| compound | symmetry | system | method | remark | result |
|---|---|---|---|---|---|
| Mn2Zn5 | #15 | (110)-oriented surface, thickness t = 8.6 Å | HISS | not the ground state | DOS within ~0.2 eV of EF 0.306 states/eV per atom; max. atomic spin moment ms 4.486 μ_B |
| LiNbO3-type LiO3U | - | (11-20)-oriented surface, thickness t = 8.1 Å | r²SCAN | - | max. atomic spin moment ms 1.102 μ_B |
| LiO6Pb2Ru | #14 | Cl_O defect (site 3 of 3), 1 of 24 replaced | r²SCAN | - | substitution energy 1.0 eV |
| Al2PdPtZr2 | #187 | Al_Zr^× defect, 36 atoms per supercell | MS1 | - | DOS within ~0.4 eV of EF 0.559 states/eV per atom |
| CaHf4S8 | #166 | Cr_Hf defect (site 1 of 2), 1 of 8 replaced | r2SCAN+rVV10 | - | substitution energy 2.1 eV |
| BiHf6Pt | #200 | V_Pt^× defect, 32 atoms per supercell | HSE | - | DOS within ~0.4 eV of EF 0.655 states/eV per atom |
| WNiSi | - | (001) film, about 10 Å thick (on the ordered crystal's own axes), with Ti for the outermost W | DFT-LDA | - | WF 4.0 eV |
| Cd4STe4Zn | #8 | Br_Te defect (site 2 of 4), 1 of 12 replaced | DFT-LDA | doubtful | substitution energy 0.1 eV |
| CuPd2Zr | #59 | (100)-oriented surface, thickness t = 6.8 Å | HSE | - | DOS within ~0.2 eV of EF 0.242 states/eV per atom |
| AlC2Zr3 MAX phase | - | P_C defect, 1 of 12 replaced | GGA-PBEsol | - | DOS within ~0.4 eV of EF 0.318 states/eV per atom |
| Au4Ba3 | #71 | (100)-oriented surface, thickness t = 10.9 Å | HISS | - | WF 2.9 eV |
| Ga2MgZn6 | #71 | (010)-oriented surface, thickness t = 3.7 Å | GGA-PBEsol | - | E_surf 1.1 J m⁻² |
| SSb2SeTe | - | V_Se^× defect in a sheet, 20 atoms per supercell | GGA-PBEsol | - | electron affinity 4.3 eV |
| MnRu5Ga4 | P4/mmm | (101) surface, 11.7 Å film | PET-OMat-S (machine-learned potential) | - | E_surf 2.3 J m⁻² |
| zircon-type BVO | - | P_V defect, 12.5% P doping | HSE | - | a-axis lattice constant 7.304 Å; lattice parameter c 6.380 Å; ⟨dNN⟩ (dopant site, 4-fold coordination) 1.547 Å; ΔV/V (per-atom volumes) -0.641 % |
| Hf2S3Se | #6 | - | HSE06+D3 | - | cell volume per atom 23 Å³/atom |